Computed values

[PBE+D3(BJ)] La4S3Te3 in R3m: elastic constant C13 = 20.47 GPa, elastic constant C33 = 35.14 GPa, elastic constant C44 = 8.20 GPa, Poisson's ratio (Hill average) = 0.318
[r2SCAN+D3(BJ)] cuprous iodide (CuI) in P3m1, no. 156: lattice constant a = 4.097 Å, lattice constant c = 21.53 Å, density = 6.061 g/cm³, mean distance to the nearest neighbour = 2.577 Å, shortest distance from I to its first shell of neighbours = 2.575 Å, longest distance from I to its first shell of neighbours = 2.668 Å; vs experiment: CuI (marshite, F-43m): density 5.62 g/cm³ (298 K)
[DFT-PBE] AgIrCo2 in P4/mmm (remark: doubtful: it includes the strain energy of another functional's geometry): formation energy = 0.40 eV per atom
[DFT-PBE] wurtzite aluminium arsenide: static dielectric constant = 11.5; vs experiment: AlAs (zincblende, F-43m): static permittivity 10.1 (298 K)
[SevenNet-l3i5 (machine-learned potential)] CsCl-type RuSi in Pm-3m: shear modulus (Hill average) = 71.29 GPa, Young's modulus (Hill average) = 197.1 GPa, elastic constant C11 = 386.1 GPa, elastic constant C12 = 224.3 GPa, elastic constant C44 = 65.52 GPa, Poisson's ratio (Hill average) = 0.382
[DFT-PBE] yttrium scandium oxide (YSc3O6) in R3, no. 146, uniaxially strained by +2.4% along [0001], zero transverse strain: calculated band gap = 4.25 eV
[DFT-PBEsol] Sr3CdPtO6 in R-3c, on the lattice of Sr3MgPtO6: calculated band gap = 2.18 eV
[DFT-PBEsol] CaCl2-type calcium dibromide, +1.2% biaxial strain parallel to (100) (remark: without LO-TO splitting): highest zone-center phonon = 204 cm⁻¹